Calculated properties

Q: What does HSE06-D3(BJ)//r2SCAN+rVV10 give for the etch step (*O)3Si(NH2) + HF(g) → (*O)2SiF(NH2) + *OH (HF breaking the Si-O back bond) on α-cristobalite SiO$_{2}$(101) surface with 4.9 single silanols/nm² (1.63 nm² slab model)?
A: The calculated gap of the thin slab with its surface states (before the step) is 6.97 eV, the highest occupied level of the slab (before the step, relative to vacuum) is -8.25 eV, the lowest unoccupied level of the slab (before the step, relative to vacuum) is -1.28 eV, the calculated gap of the thin slab with its surface states (at the transition state) is 6.71 eV and the calculated gap of the thin slab with its surface states (with the products adsorbed) is 7.16 eV.